DFT results

## Pb2GeBr6 (R-3m)
r2SCAN+rVV10 results
formation enthalpy: -1.1 eV/atom

## CuGaBr4 (I-4)
PET-MAD-S 1.6 (machine-learned potential) results
K$_0$: 11 GPa

## ordered Cu$_3$VS$_2$Te$_{0.5}$Se$_{1.5}$ (No. 8), +0.5% (001) biaxial strain
r2SCAN0 results
calculated bandgap energy: 2.4 eV

## Ta3W2Mo (Cmmm)
DFT (LDA) results
near-Fermi-level density of states (DOS, window half-width ≈ 0.4 eV): 0.754 states/eV per atom

## Mn$_2$Rh$_3$Ge (No. 194)
DFT-r2SCAN results
remark: not the ground state
v$_t$ (polycrystal): 2.612 km/s
Debye temperature derived from elastic moduli: 353.0 K

## InN
MACE-MPA-0 (machine-learned potential) results
formation enthalpy: 0.0 eV/atom
experiment: formation enthalpy = -4.8 kcal/mol (298 K)

## Ag12In3Sn (P4/mmm)
DFT-HSE06 results
formation enthalpy: -0.1 eV/atom

## Hg$_3$S$_2$Se (No. 186), in the unit cell of Cd$_3$S$_2$Se
DFT-r2SCAN results
average nearest-neighbor distance ⟨d$_{NN}$⟩: 2.570 Å
average Hg-site bond length (4 nearest neighbors): 2.588 Å

## Fe4Co8Ga3Si (Pm-3m)
MS1 results
net spin moment: 1.3 μ_B/atom

## Ce$_2$O$_2$Cl$_5$ (No. 65), -0.75% (010) biaxial strain
MS0 results
strain energy per atom: 1.499 meV/atom
avg. in-plane stress (+ = tension): -1.107 GPa

## In2AlN2As (P3m1)
DFT-r2SCAN results
formation enthalpy: -0.3 eV/atom

## ScTaO4 (Cmmm), -1% uniaxial strain along [010]
rSCAN results
average volume per atom: 12 Å³/atom

## Be2Mg3Se2Te3 (R3m)
PET-OMat-S (machine-learned potential) results
formation enthalpy: -0.7 eV/atom

## VMn$_3$Se$_6$ (No. 148), under biaxial strain of +1.6% in the (0001) plane, other dimensions fixed
DFT-r2SCAN results
average nearest-neighbor distance ⟨d$_{NN}$⟩: 2.574 Å
smallest first-neighbour distance of selenium: 2.567 Å
longest Se–X distance (X = first-shell neighbor): 2.639 Å

## ordered TiTe$_{0.5}$Se$_{0.5}$ (No. 187)
SevenNet-l3i5 (machine-learned potential) results
single-crystal elastic constant C44: 73.11 GPa
Hill-averaged Poisson ratio: 0.272
speed of sound (longitudinal, polycrystalline): 5.037 km/s
v$_t$ (polycrystal): 2.821 km/s
Debye temperature derived from elastic moduli: 348.6 K

## Cs$_2$PtI$_6$ (No. 225), under biaxial strain of +1.5% in the (111) plane, other dimensions fixed
DFT-r2SCAN results
remark: doubtful
hole effective mass m$_h$* harmonically averaged over directions: 0.983 m₀

## Ga$_7$P$_5$Sb$_2$ (No. 160), -0.75% (10$\bar{1}$0) biaxial strain
DFT-PBEsol results
strain component in the direction normal to (10$\bar{1}$0): 0.617 %

## ordered SrMn$_2$Si$_{1.5}$Ge$_{0.5}$ (No. 38)
HSEsol results
net spin moment: 1.4 μ_B/atom

## Fr$_3$HBr$_2$ (No. 164)
PET-MAD-S 1.6+D3(BJ) (machine-learned potential) results
single-crystal elastic constant C44: 7.08 GPa
Hill-averaged Poisson ratio: 0.299
speed of sound (longitudinal, polycrystalline): 1.858 km/s
v$_t$ (polycrystal): 0.995 km/s
Debye temperature derived from elastic moduli: 95.13 K

## FrCrS$_2$ (No. 166), uudd state
WC+U results
maximum atom-resolved spin moment: 3.013 μ_B
E − E(FM start): 66.86 meV per Cr atom

## Ga$_2$B$_2$As$_3$Sb (No. 156)
rSCAN results
calculated bandgap energy: 0.0 eV

## Pd$_2$NiSi$_2$ (No. 156)
GAM results
remark: doubtful: it relaxed to a cell whose proportions differ from the given one's by over 8%
average volume per atom: 15 Å³/atom

## Ti$_2$Mo$_2$C$_3$ (No. 166), in the unit cell of Zr$_2$Mo$_2$C$_3$
DFT-PBEsol results
near-Fermi-level density of states (DOS, window half-width ≈ 0.2 eV): 0.545 states/eV per atom

## Ti6NiAl (Pm-3)
optPBE-vdW results
average volume per atom: 16 Å³/atom